When ScZrCu6 [Pmm2] is calculated with r2SCAN, the interband part of Im ε(ω) at a photon energy of 0.5 eV is 88, the interband part of Im ε(ω) at a photon energy of 0.75 eV is 43, the interband part of Im ε(ω) at a photon energy of 1 eV is 28, the interband part of Im ε(ω) at a photon energy of 1.25 eV is 21, the interband part of Im ε(ω) at a photon energy of 1.5 eV is 16 and the interband part of Im ε(ω) at a photon energy of 2 eV is 13.
When Ni3GeAs [Pmmn] is calculated with r2SCAN, the interband part of Im ε(ω) at a photon energy of 3 eV is 9.8 and the interband part of Im ε(ω) at a photon energy of 5 eV is 13.
When Ni4PdSe8 [C2/m] is calculated with r2SCAN, the interband part of Im ε(ω) at a photon energy of 3 eV is 7.5 and the interband part of Im ε(ω) at a photon energy of 5 eV is 4.1.
We ran r2SCAN on NiRhPt [I4mm] and found that its interband part of Im ε(ω) at a photon energy of 0.5 eV is 135, its interband part of Im ε(ω) at a photon energy of 0.75 eV is 84, its interband part of Im ε(ω) at a photon energy of 1 eV is 53, its interband part of Im ε(ω) at a photon energy of 1.25 eV is 44, its interband part of Im ε(ω) at a photon energy of 1.5 eV is 36 and its interband part of Im ε(ω) at a photon energy of 2 eV is 27.
We ran r2SCAN on Ti4NbMn [C2/m] and found that its interband part of Im ε(ω) at a photon energy of 0.5 eV is 101, its interband part of Im ε(ω) at a photon energy of 0.75 eV is 49, its interband part of Im ε(ω) at a photon energy of 1 eV is 44, its interband part of Im ε(ω) at a photon energy of 1.25 eV is 35, its interband part of Im ε(ω) at a photon energy of 1.5 eV is 31 and its interband part of Im ε(ω) at a photon energy of 2 eV is 27.
When Ta2CSe2 [R-3m] is calculated with r²SCAN+rVV10, the interband part of Im ε(ω) at a photon energy of 3 eV is 10 and the interband part of Im ε(ω) at a photon energy of 5 eV is 9.7.
We ran r2SCAN on Ca2Cu3GaGe4 [P-4m2] and found that its interband part of Im ε(ω) at a photon energy of 3 eV is 17 and its interband part of Im ε(ω) at a photon energy of 5 eV is 7.6.
We ran r2SCAN on Ti2CrGa [P4/mmm] and found that its interband part of Im ε(ω) at a photon energy of 0.5 eV is 40, its interband part of Im ε(ω) at a photon energy of 0.75 eV is 35, its interband part of Im ε(ω) at a photon energy of 1 eV is 24, its interband part of Im ε(ω) at a photon energy of 1.25 eV is 22, its interband part of Im ε(ω) at a photon energy of 1.5 eV is 22 and its interband part of Im ε(ω) at a photon energy of 2 eV is 22.
We ran r²SCAN+rVV10 on SrSnAs [P4/nmm] and found that its interband part of Im ε(ω) at a photon energy of 0.5 eV is 2.6, its interband part of Im ε(ω) at a photon energy of 0.75 eV is 2.1, its interband part of Im ε(ω) at a photon energy of 1 eV is 2.6, its interband part of Im ε(ω) at a photon energy of 1.25 eV is 7.8, its interband part of Im ε(ω) at a photon energy of 1.5 eV is 8.9 and its interband part of Im ε(ω) at a photon energy of 2 eV is 10.
When Pd5AlI2 [I4/mmm] is calculated with r²SCAN+rVV10, the interband part of Im ε(ω) at a photon energy of 3 eV is 9.5 and the interband part of Im ε(ω) at a photon energy of 5 eV is 5.5.
We ran r2SCAN on La3Cu4Ge2 [C2/m] and found that its interband part of Im ε(ω) at a photon energy of 3 eV is 11 and its interband part of Im ε(ω) at a photon energy of 5 eV is 8.2.
We ran r2SCAN on ScCuGe2 [Cmcm] and found that its interband part of Im ε(ω) at a photon energy of 0.5 eV is 64, its interband part of Im ε(ω) at a photon energy of 0.75 eV is 60, its interband part of Im ε(ω) at a photon energy of 1 eV is 53, its interband part of Im ε(ω) at a photon energy of 1.25 eV is 34, its interband part of Im ε(ω) at a photon energy of 1.5 eV is 28 and its interband part of Im ε(ω) at a photon energy of 2 eV is 23.
When Mg6Ni2Ga [Immm] is calculated with r2SCAN, the interband part of Im ε(ω) at a photon energy of 0.5 eV is 94, the interband part of Im ε(ω) at a photon energy of 0.75 eV is 64, the interband part of Im ε(ω) at a photon energy of 1 eV is 43, the interband part of Im ε(ω) at a photon energy of 1.25 eV is 33, the interband part of Im ε(ω) at a photon energy of 1.5 eV is 31 and the interband part of Im ε(ω) at a photon energy of 2 eV is 23.
We ran r2SCAN on Y2Mg3 [P4/mmm] and found that its interband part of Im ε(ω) at a photon energy of 0.5 eV is 80, its interband part of Im ε(ω) at a photon energy of 0.75 eV is 50, its interband part of Im ε(ω) at a photon energy of 1 eV is 37, its interband part of Im ε(ω) at a photon energy of 1.25 eV is 29, its interband part of Im ε(ω) at a photon energy of 1.5 eV is 25 and its interband part of Im ε(ω) at a photon energy of 2 eV is 16.
We ran r2SCAN on La3Sn [Pm-3m] and found that its interband part of Im ε(ω) at a photon energy of 3 eV is 12 and its interband part of Im ε(ω) at a photon energy of 5 eV is 6.5.
When PtTi4S8 [C2/m] is calculated with r2SCAN, the interband part of Im ε(ω) at a photon energy of 3 eV is 9.0 and the interband part of Im ε(ω) at a photon energy of 5 eV is 9.0.
When Ni3AgZn4 [R-3m] is calculated with r2SCAN, the interband part of Im ε(ω) at a photon energy of 3 eV is 11 and the interband part of Im ε(ω) at a photon energy of 5 eV is 5.0.
When Pd3Au2Bi [Cmmm] is calculated with r2SCAN, the interband part of Im ε(ω) at a photon energy of 0.5 eV is 39, the interband part of Im ε(ω) at a photon energy of 0.75 eV is 54, the interband part of Im ε(ω) at a photon energy of 1 eV is 47, the interband part of Im ε(ω) at a photon energy of 1.25 eV is 35, the interband part of Im ε(ω) at a photon energy of 1.5 eV is 27 and the interband part of Im ε(ω) at a photon energy of 2 eV is 25.
We ran r2SCAN on Sc4Ni2RhZn [R-3m] and found that its interband part of Im ε(ω) at a photon energy of 3 eV is 8.9 and its interband part of Im ε(ω) at a photon energy of 5 eV is 8.8.
We ran r2SCAN on ScOsB2 [Pnma] and found that its interband part of Im ε(ω) at a photon energy of 3 eV is 14 and its interband part of Im ε(ω) at a photon energy of 5 eV is 11.
We ran r2SCAN on Ce7Ni3 [P6_3mc] and found that its interband part of Im ε(ω) at a photon energy of 0.5 eV is 127, its interband part of Im ε(ω) at a photon energy of 0.75 eV is 87, its interband part of Im ε(ω) at a photon energy of 1 eV is 58, its interband part of Im ε(ω) at a photon energy of 1.25 eV is 41, its interband part of Im ε(ω) at a photon energy of 1.5 eV is 32 and its interband part of Im ε(ω) at a photon energy of 2 eV is 22.
When La3CuZn2 [Cmmm] is calculated with r2SCAN, the interband part of Im ε(ω) at a photon energy of 0.5 eV is 63, the interband part of Im ε(ω) at a photon energy of 0.75 eV is 30, the interband part of Im ε(ω) at a photon energy of 1 eV is 26, the interband part of Im ε(ω) at a photon energy of 1.25 eV is 29, the interband part of Im ε(ω) at a photon energy of 1.5 eV is 26 and the interband part of Im ε(ω) at a photon energy of 2 eV is 20.
We ran r2SCAN on Sr2Ag6Sn [P-3m1] and found that its interband part of Im ε(ω) at a photon energy of 3 eV is 5.7 and its interband part of Im ε(ω) at a photon energy of 5 eV is 3.6.
When SrMg2Zn3 [Cmcm] is calculated with r2SCAN, the interband part of Im ε(ω) at a photon energy of 0.5 eV is 77, the interband part of Im ε(ω) at a photon energy of 0.75 eV is 59, the interband part of Im ε(ω) at a photon energy of 1 eV is 48, the interband part of Im ε(ω) at a photon energy of 1.25 eV is 36, the interband part of Im ε(ω) at a photon energy of 1.5 eV is 27 and the interband part of Im ε(ω) at a photon energy of 2 eV is 22.
We ran r2SCAN on Pr2Co2Al [C2/c] and found that its interband part of Im ε(ω) at a photon energy of 0.5 eV is 70, its interband part of Im ε(ω) at a photon energy of 0.75 eV is 54, its interband part of Im ε(ω) at a photon energy of 1 eV is 43, its interband part of Im ε(ω) at a photon energy of 1.25 eV is 38, its interband part of Im ε(ω) at a photon energy of 1.5 eV is 34 and its interband part of Im ε(ω) at a photon energy of 2 eV is 25.
We ran r2SCAN on Y3Pt4Ge2 [C2/m] and found that its interband part of Im ε(ω) at a photon energy of 3 eV is 11 and its interband part of Im ε(ω) at a photon energy of 5 eV is 8.5.
When Y5AsSe5 [C2/m] is calculated with r²SCAN+rVV10, the interband part of Im ε(ω) at a photon energy of 3 eV is 2.5 and the interband part of Im ε(ω) at a photon energy of 5 eV is 7.7.
When Ti3Mn2In [P4/mmm] is calculated with r2SCAN, the interband part of Im ε(ω) at a photon energy of 3 eV is 22 and the interband part of Im ε(ω) at a photon energy of 5 eV is 11.
When Zr5ZnAs3 [P6_3/mcm] is calculated with r2SCAN, the interband part of Im ε(ω) at a photon energy of 3 eV is 12 and the interband part of Im ε(ω) at a photon energy of 5 eV is 11.
When HfTiNi2 [R-3m] is calculated with r2SCAN, the interband part of Im ε(ω) at a photon energy of 3 eV is 13 and the interband part of Im ε(ω) at a photon energy of 5 eV is 10.
When La3Ni4Ge2 [C2/m] is calculated with r2SCAN, the interband part of Im ε(ω) at a photon energy of 3 eV is 11 and the interband part of Im ε(ω) at a photon energy of 5 eV is 6.8.
We ran r2SCAN on Mg3Cd [P6_3/mmc] and found that its interband part of Im ε(ω) at a photon energy of 0.5 eV is 63, its interband part of Im ε(ω) at a photon energy of 0.75 eV is 73, its interband part of Im ε(ω) at a photon energy of 1 eV is 144, its interband part of Im ε(ω) at a photon energy of 1.25 eV is 58, its interband part of Im ε(ω) at a photon energy of 1.5 eV is 29 and its interband part of Im ε(ω) at a photon energy of 2 eV is 19.